DFT results

Task: estimate the r2SCAN meta-GGA result for CaFeSi2 (space group #63).
Answer: density ρ 3.581 g/cm3, nearest-neighbor distance averaged over all atoms 2.522 angstrom, cell length a 4.231 angstrom, b lattice parameter 17.01 angstrom, length of lattice vector c 3.920 angstrom and first-shell ⟨d⟩ at the Si site 2.378 angstrom

In the lab, Sn (white tin, I41/amd) shows a density of 7.3 g/cm³ (293 K).
Task: estimate the r2SCAN meta-GGA result for hcp Sn.
Answer: density ρ 7.323 g/cm3, nearest-neighbor distance averaged over all atoms 3.346 angstrom, cell length a 3.382 angstrom, length of lattice vector c 5.434 angstrom and minimum distance from Sn to any other atom 3.346 angstrom

Q: What does DFT (PBEsol) give for Hf2ZrTaO8 (space group #25)?
A: The density ρ is 5.184 g/cm3, the nearest-neighbor distance averaged over all atoms is 1.960 angstrom, the cell length a is 3.989 angstrom, the b lattice parameter is 6.332 angstrom, the length of lattice vector c is 9.602 angstrom and the ⟨d_NN⟩ (Ta site, 5-fold coordination) is 1.973 angstrom.

Task: estimate the r2SCAN meta-GGA result for Ba2Lu2Se5 (space group Ima2).
Answer: density ρ 5.665 g/cm3, nearest-neighbor distance averaged over all atoms 2.807 angstrom, cell length a 20.31 angstrom, b lattice parameter 7.907 angstrom, length of lattice vector c 7.443 angstrom and ⟨d_NN⟩ (Se site, 2-fold coordination) 2.732 angstrom